DFT results

HSE06 (relaxed in HSE06) gives nitrogen substituting for oxygen in amorphous indium gallium oxide with In:Ga = 3:1 (site: O, original bond lengths: O–Ga 1.84 and 1.98 Å, O–In 2.24 and 2.43 Å) (remark: a learned potential made the glass; not checked against measurements, and a related check on crystals missed; one site in one model) a reaction energy for filling the oxygen vacancy with ½N2 (charge state +2 → -1, Fermi level at the CBM, negative if favorable) of 1.27 eV.

DD-PBE0 gives N on O's site in amorphous Ga-Zn oxide (Ga:Zn = 2:1) (at an O site originally bonded to Ga at 1.86 Å, Ga at 1.92 Å, Ga at 2.02 Å) (remark: a learned potential made the glass; not checked against measurements, and a related check on crystals missed; one site in one model) a reaction energy for filling the oxygen vacancy with ½N2 (charge state 0 → -1, Fermi level at the CBM, negative if favorable) of -1.55 eV and a reaction energy for filling the oxygen vacancy with ½N2 (charge state +2 → -1, Fermi level at the CBM, negative if favorable) of -3.01 eV.

HSE06 (relaxed in HSE06) gives N on O's site in amorphous Ga2O3 (at an O site originally bonded to Ga at 1.86 Å, Ga at 1.94 Å, Ga at 2.05 Å, Ga at 2.08 Å) (remark: a learned potential made the glass; not checked against measurements, and a related check on crystals missed; one site in one model) a reaction energy for filling the oxygen vacancy with ½N2 (charge state 0 → -1, Fermi level at the CBM, negative if favorable) of -0.61 eV and a reaction energy for filling the oxygen vacancy with ½N2 (charge state +2 → -1, Fermi level at the CBM, negative if favorable) of -1.87 eV.

HISS predicts that the N_O defect in amorphous InGaZnO4 (host O site with Ga/Zn/In/In neighbours originally at 1.90/2.13/2.18/2.25 Å) (remark: a learned potential made the glass; not checked against measurements, and a related check on crystals missed; one site in one model) has a reaction energy for filling the oxygen vacancy with ½N2 (charge state 0 → -1, Fermi level at the CBM, negative if favorable) of -0.61 eV and a reaction energy for filling the oxygen vacancy with ½N2 (charge state +2 → -1, Fermi level at the CBM, negative if favorable) of -1.26 eV.